Computed values

compound; system; functional; remark; in-plane surface stress τ in the direction of the 5.01 Å cell vector (positive in tension) [N/m]; surface stress in the in-plane direction orthogonal to the 5.01 Å edge of the surface cell (positive values tensile) [N/m]; absolute shear surface stress along the 5.01 Å lattice vector [N/m]
substrate-free HfO2 film with a thickness of 6 cation layers, cut parallel to the (100) plane of the polar Pca21 crystal; polarization along c, NH substituted for O on both surfaces, 2 per surface per 25 Å² cell; r2SCAN+rVV10; not checked against measurements; -2.18; -2.40; 3.94